Formula; Space group; System; Method; Remark; Result
NaInI4; P3m1; -; DFT-LDA; doubtful: it includes the strain energy of another functional's geometry; E_f -0.90 eV/atom
WS2; -; two-dimensional crystal; PBE+D3(BJ); -; EA 3.73 eV
Li4In2SbAs; Pmma; 2/2 superlattice; PBE+D3; -; V/N 18.5 Å³/atom
Mg6O4SeS; P-3m1; 2/2 superlattice; DFT (PBEsol); -; V/N 12.3 Å³/atom
Si6GeCSn4; P-4m2; 1/1 superlattice; PET-OMAD-S (machine-learned potential); -; compression modulus 71 GPa
Y2MnNiCo2; Pmma; 1/1 superlattice; r2SCAN meta-GGA; doubtful: it includes the strain energy of another functional's geometry; E_f -0.11 eV/atom
Mn2Al2SiGe; P4mm; 1/1 superlattice; rSCAN; -; "density of states within about 0.4 eV of the Fermi energy 0.365 states/eV per atom; spin polarization near the Fermi level 3.71 %; maximum site-projected spin moment 2.092 μ_B"
LiAl3; I4/mmm; -; DFT (PBEsol); -; V/N 16.2 Å³/atom